First-principles data

## nitrogen interstitial near the heterointerface of an amorphous HfO2 film on amorphous InGaZn4O7, 0.6 Å into the amorphous HfO2 from interface 2, bonded to 3 O at charge +5, bonded to 1 Hf + 1 In + 1 O + 1 Zn at charge -1
HSE06 results
remark: one site in one model; includes a wider rearrangement of the stack; not converged with the cell's size; its depth differs with its charge; this method missed its lab check
Et − Ev (+5/+4), a-InGaZn4O7: 1.22 eV
conduction band minimum of amorphous InGaZn4O7 minus the (+5/+4) charge transition level: 1.25 eV
Et − Ev (+5/+4), a-HfO2: 1.22 eV
conduction band minimum of amorphous HfO2 minus the (+5/+4) charge transition level: 4.33 eV
Et − Ev (+4/+3), a-InGaZn4O7: 1.46 eV
conduction band minimum of amorphous InGaZn4O7 minus the (+4/+3) charge transition level: 1.01 eV

## fluorine interstitial near the heterointerface of an amorphous Al2O3 film on amorphous InGaZn4O7, 0.1 Å deep in the a-Al2O3 layer measured from interface 1, with bonds to 1 Al and 1 Zn when charged +1, and to 2 Al when charged -1
HSE06 results
remark: one site in one model; a metastable level; the glass itself may hold the carrier; includes a wider rearrangement of the stack; involves a charge at which the stack's own anions bond to each other; the defect moves or rebonds away from this site; not converged with the cell's size; this method missed its lab check
Et − Ev (+1/0), a-InGaZn4O7: 0.94 eV
conduction band minimum of amorphous InGaZn4O7 minus the (+1/0) charge transition level: 1.54 eV
Et − Ev (+1/0), a-Al2O3: 0.79 eV
conduction band minimum of amorphous Al2O3 minus the (+1/0) charge transition level: 4.64 eV